Computed values

MgZn3Ge2O8 (No. 166) was studied in WC, where its hole conductivity effective mass (directional harmonic mean) equals 1.196 m_e and its energy relative to the composition-weighted average of Mg2GeO4 and Zn2GeO4 in their Fd-3m forms equals -7.166 meV atom⁻¹.

Within r2SCAN, Tl2AlH5 (P4/mmm) is found to have a hole conductivity effective mass (directional harmonic mean) of 0.399 m_e.

BaSrLuAsO6 (F-43m) was studied in AM05, where its hole conductivity effective mass (directional harmonic mean) equals 1.463 m_e.

Within r²SCAN+D3(BJ)-ATM, Rb2NaTa3O9 (No. 164) (remark: doubtful) is found to have a hole conductivity effective mass (directional harmonic mean) of 1.496 m_e.

BeNa2I3Br (Cm) was studied in r2SCAN (remark: doubtful), where its hole conductivity effective mass (directional harmonic mean) equals 1.866 m_e.

Within PBEsol, KNaCdSiS2Se2 (No. 1) is found to have a hole conductivity effective mass (directional harmonic mean) of 0.881 m_e.

Within AM05, NaZrAsO5 (C2/c) (remark: doubtful) is found to have a hole conductivity effective mass (directional harmonic mean) of 0.811 m_e.

Within PBEsol, LiMgInO3 (Imm2) (remark: doubtful) is found to have a hole conductivity effective mass (directional harmonic mean) of 1.126 m_e.

Within TASK, CsNCO (No. 160) (remark: doubtful) is found to have a hole conductivity effective mass (directional harmonic mean) of 3.791 m_e.

ordered Ga0.2Al0.8As (No. 8) was studied in PBEsol, where its hole conductivity effective mass (directional harmonic mean) equals 0.204 m_e.

Within PBEsol, Zr2TaNb5S12 (No. 1) (remark: doubtful: the gap is so narrow that the bands may be inverted) is found to have a hole conductivity effective mass (directional harmonic mean) of 2.419 m_e.

Within PBEsol, Zn5S3SeTe (No. 44) (remark: doubtful) is found to have a hole conductivity effective mass (directional harmonic mean) of 0.468 m_e.